{"compound": "cyclo[CH(SiI3)CHCHCHCH] adsorbed on Mo/Si-terminated tetragonal MoSi2(110)", "method": "rev-vdW-DF2", "remark": "this method missed its lab check; some starts fell apart, so it may be short-lived", "adsorption energy (negative values indicate binding) [eV]": -3.01, "formation energy w.r.t. HI(g) + SiH4(g) + CH4(g) + H2(g) [eV]": 0.80}
{"compound": "transition state of the gas-phase protolysis Rh(C2H4)2Cp + CH3C(O)OH → Rh(CH3C(O)O)(C2H4)2 + CpH", "system": "singlet path", "method": "ωB97X-D3(BJ)", "forming H–C bond length [Å]": 1.40, "Mayer bond order of the forming H-C bond": 0.48}
{"compound": "gas-phase dissociation AsH2(hmds) → AsH(hmds) + H", "system": "hmds: bis(trimethylsilyl)amido", "method": "B2GP-PLYP-D3(BJ)//ωB97X-D3(BJ)", "remark": "not checked against measurements", "ΔE_diss(0 K) [eV]": 2.76}
{"compound": "wurtzite CdSe (P63mc) with Al on 2.78% of the Cd sites (4.9×10²⁰ cm⁻³)", "system": "periodic array of neutral dopants, at the undoped r2SCAN+rVV10 lattice", "method": "r²SCAN", "remark": "not checked against measurements", "average linear lattice strain if the cell were allowed to relax [%]": -0.038, "Δc/c upon cell relaxation [%]": 0.074, "basal-plane strain upon cell relaxation [%]": -0.094, "dopant lattice expansion coefficient β = (Δa/a)/N [Å^3]": -0.78, "calculated energy gap change attributable purely to doping-induced lattice strain [eV]": -0.001}
{"compound": "Ni2Si", "space_group": "Pnma", "system": "Zn migration by the vacancy mechanism, on Ni's site, paired with a vacancy of Ni, axes b < a < c", "method": "optB86b-vdW on r2SCAN geometries", "remark": "not checked against measurements; activation energies built on it missed their lab check", "Em along [010] [eV]": 1.15, "upper limit on the migration energy for diffusion in all three dimensions [eV]": 1.33, "highest saddle-point energy for solute jumps, relative to the most stable solute–vacancy pair [eV]": 1.11}
{"compound": "Ge(110):H (1 H per top Ge)", "system": "etch step (*Ge)(*GeH)GeBr2 → the surface without it + GeBr2(g) (GeBr2 leaving; once the site has reacted with 1 HBr), 1.36 nm² cell", "method": "rev-vdW-DF2//r2SCAN+rVV10", "remark": "r2SCAN+rVV10 missed its lab check on desorption", "reaction energy to separated products [eV]": 0.33, "energy required to desorb the volatile reaction product [eV]": 0.63}
{"compound": "hydrolysis of the Si–N bond in the silicon nitride cluster model Si(NH2)3-NH2 by water in aqueous solution", "system": "2 further explicit waters, in pure water, associative path", "method": "PBE0-D3(BJ)/SMD//B3LYP-D4", "remark": "this method missed its lab check; the change with temperature is unreliable; ωB97M-V's Si-N barriers are far below those from measured etch rates", "base-10 logarithm of the per-bond Eyring rate (s⁻¹) in neat water at 80 °C": 0.2, "base-10 logarithm of the per-bond Eyring rate (s⁻¹) in neat water at 160 °C": 1.0}
{"compound": "clean (111) surface of Cu2O", "system": "O atom (bonded to C, and to Cu of the surface) of intact adsorbed HCOOH, coverage 0.81 per nm²", "method": "PBEsol ΔSCF on r2SCAN+rVV10 geometries", "remark": "not checked against measurements; another termination may be more stable; the surface is metastable, as it has a lower form; partly dissociated, with a bond stretched by over 18%; includes a rearrangement of the slab", "O 1s XPS chemical shift referenced to the O atom bonded to C in the free HCOOH molecule [eV]": -1.10}
{"compound": "wurtzite beryllium oxide", "space_group": "P6_3mc", "system": "diffusion of the Ca_Be-V_Be complex, path: the lowest for long-range travel within one plane, charge -2", "method": "GGA-PBEsol", "remark": "a rival form or path lies close; not checked against measurements", "ΔVm (> 0 if the migration barrier rises under compression) [Å^3]": 1.1, "strain derivative of the migration barrier for biaxial strain in the (001) plane (tensile positive) [meV/%]": 11, "minimum strain derivative of the migration barrier over orientations, uniaxial stress along [100] (tensile strain positive) [meV/%]": -33, "maximum strain derivative of the migration barrier over orientations, uniaxial stress along [100] (tensile strain positive) [meV/%]": 78}
{"compound": "the reactant complex of the gas-phase protolysis Ta(CH3O)5 + HCOOH → Ta(CH3O)4(HCOO) + CH3OH", "system": "singlet", "method": "ωB97M-V//ωB97X-D3(BJ)", "remark": "not checked against measurements", "enthalpy change from the free reactants at 298 K [kJ mol⁻¹]": -37.4}
{"compound": "La,Cl-codoped polar orthorhombic ZrO2 (Pca2₁) with La on 3.12% of cation sites and Cl on 1.56% of anion sites", "system": "stress-free, one quasi-random Zr31LaO63Cl cell, uniform polarization reversal with the polar and spacer layers swapping roles", "method": "r2SCAN+rVV10", "mean distance moved by the anions relative to the cations [Å]": 0.542, "average dynamical charge per anion along the switching path [e]": -1.93}
{"compound": "amorphous multicomponent oxide with In, Ga and Zn cations in a mole ratio of 2:1:1", "system": "O atom (bonded to 3 In and 1 Zn; 3.25 Å from the defect) at an O vacancy (charge 0; the missing O was bonded to 3 In and 1 Zn; nearest metals Zn at 1.5 Å, In at 2.1 Å, In at 2.1 Å, In at 2.6 Å and In at 3.5 Å)", "method": "r²SCAN", "remark": "such values missed their lab check; a learned potential made the glass; it may ionize in a larger cell", "¹⁷O NMR quadrupolar coupling parameter C_Q [MHz]": 2.83, "asymmetry parameter of the nuclear quadrupole interaction": 0.62}
{"compound": "vanadium on In's site in free-standing monolayer InSe", "method": "r2SCAN+rVV10", "stable charge state at midgap Fermi level [e]": 0.00}
{"compound": "gallium zinc oxide (amorphous, 1 Ga per 2 Zn)", "system": "Zn atom (bonded to 4 O at 1.87 to 2.45 Å), defect-free, quenched sample 5", "method": "HSE06 on r2SCAN geometries", "remark": "such values missed their lab check; a learned potential made the glass", "⁶⁷Zn quadrupolar coupling constant C_Q [MHz]": 49.3}
{"compound": "gaseous Zn(OAc)", "system": "name: (acetato)zinc", "method": "binary-encounter-Bethe (BEB) theory on G0W0 levels//ωB97X-D3(BJ)", "remark": "not checked against measurements", "electron-impact ionization rate constant (Maxwellian EEDF, Te = 2 eV) [m³/s]": 3.2e-16, "electron-impact ionization rate constant (Maxwellian EEDF, Te = 3 eV) [m³/s]": 2.2e-15, "electron-impact ionization rate constant (Maxwellian EEDF, Te = 5 eV) [m³/s]": 1.3e-14, "electron-impact ionization rate constant (Maxwellian EEDF, Te = 10 eV) [m³/s]": 6.7e-14}
{"compound": "β-Si3N4(0001) with surface densities of 6.0 nm⁻² for NH2 and 6.0 nm⁻² for NH", "system": "band of the twist of NH2 bonded to Hf and Si (mixed with the rock of NH2 bonded to Hf and Si; the lower in wavenumber of 2 such; one mode per cell) at the reacting site before the step N-HfCl2(NH2)* + NH3 → N-HfCl(NH2)2* + HCl (earlier: HfCl4 binds at N-H and loses Cl as HCl, then NH3 replaces the grafted group's Cl with NH2, releasing HCl), 1.5 nm² cell", "method": "GGA-PBEsol", "remark": "not checked against measurements", "integrated IR absorption intensity per cell, polarised along the surface normal [km/mol]": 0.3}
{"compound": "bare monoclinic HfO2(-111)", "system": "surface O atom (bonded to 2 Hf, and to B of the adsorbate; level with the adsorbate-free surface's top heavy atom) beside intact adsorbed BF3, coverage 0.76 per nm²", "method": "r2SCAN+rVV10", "O-Hf bond length (min) [Å]": 2.07, "largest bonded O–Hf distance [Å]": 2.18, "O–B bond length to the adsorbate [Å]": 1.41}
{"compound": "fcc platinum", "system": "substitutional P (PPt)", "method": "RPBE", "remark": "the same calculation in PBEsol missed its lab check", "lowest eigenvalue of the elastic dipole tensor (positive for lattice expansion) [eV]": 0.5, "P2, elastic dipole tensor eigenvalue with P1 ≤ P2 ≤ P3 (positive for expansion) [eV]": 0.5, "largest eigenvalue of the defect force-dipole tensor (positive when the defect expands the lattice) [eV]": 3.2}
{"compound": "the reaction CH3OH* → CH3O* + H* on Ir(111) precovered with 7.8 Cl per nm²", "system": "1.03 nm² cell", "method": "rev-vdW-DF2", "remark": "this method missed its lab check on clean surfaces' barriers; the layer rearranges into a higher form than its reference, and a lower one may exist; the search may have missed a lower arrangement of the layer", "reaction barrier measured from the adsorbed reactant [eV]": 1.40, "ETS − E(separately adsorbed products) [eV]": 0.39, "transition-state level on the energy profile, with the gas-phase reactant as zero [eV]": 0.80, "coverage-induced shift of the transition-state energy from its clean-surface value, both relative to the gas phase [eV]": 0.80}
{"compound": "clean NiSi(010) surface (indexed in Pnma with b as the shortest axis)", "system": "surface Si atom (bonded to 4 Ni and Si, and to C of the adsorbate; level with the adsorbate-free surface's top heavy atom) beside intact adsorbed Ru(EtCp)2, coverage 0.44 per nm²", "method": "r2SCAN+rVV10", "remark": "the thin slab distorts; the surface is metastable, as it has a lower form; partly dissociated, with a bond stretched by over 18%", "Si-Ni bond length (min) [Å]": 2.29, "largest bonded Si–Ni distance [Å]": 2.39, "Si–Si bond length [Å]": 2.50, "Si–C bond length to the adsorbate [Å]": 1.97}
{"compound": "the gas-phase dissociative ionization e⁻ + AsH(OiPr)2 → AsH(OiPr) + OiPr⁺ (rearranged) + 2 e⁻", "method": "ωB97M-V//ωB97X-D3(BJ)", "remark": "not checked against measurements", "thermodynamic threshold (T = 0 K) [eV]": 8.70}
{"compound": "a free-standing (010) film of 6 cation layers cut from monoclinic (P21/c) Hf0.5Zr0.5O2", "system": "Hf and Zr in alternate planes, with 1 × (3 O replaced by 2 N) on each face per 27 Å² cell", "method": "PBEsol on r2SCAN+rVV10 geometries", "remark": "not checked against measurements", "absolute value of the vacuum-level discontinuity across the film [eV]": 0.08}
{"compound": "α-Al2O3", "space_group": "R-3c", "system": "Si on Al's site next to interstitial H, net spin 1 μB at charge -1 and 0 μB at charge -2, in a metastable form at charge -2", "method": "DD-r2SCAN + one-dimensional multiphonon theory with HSE06 coupling", "remark": "such values missed their lab check badly, and real capture can be far faster", "electron capture cross section by direct multiphonon emission at 300 K for the defect in charge state -1 [cm²]": 4.8e-16}
{"compound": "diamond cubic Si", "space_group": "Fd-3m", "system": "Te on Si's site next to Te on Si's site, charge +2", "method": "r²SCAN", "remark": "such values missed their lab check; one k-point can split like atoms by about 0.3 eV; the frozen core may make Si's shifts 10 to 20% too large", "Si 2p ΔBE (initial state, defective minus perfect crystal, 3-atom average at 2.9 Å from the defect center) [eV]": 1.10, "Si 2p ΔBE (initial state, defective minus perfect crystal, 3-atom average at 3.7 Å from the defect center) [eV]": 1.10, "Si 2p ΔBE (initial state, defective minus perfect crystal, 2-atom average at 3.9 Å from the defect center) [eV]": 0.64, "Si 2p ΔBE (initial state, defective minus perfect crystal, 2-atom average at 4.3 Å from the defect center) [eV]": 0.61, "Si 2p ΔBE (initial state, defective minus perfect crystal, 3-atom average at 4.4 Å from the defect center) [eV]": 0.51, "Si 2p ΔBE (initial state, defective minus perfect crystal, 3-atom average at 4.9 Å from the defect center) [eV]": 0.47}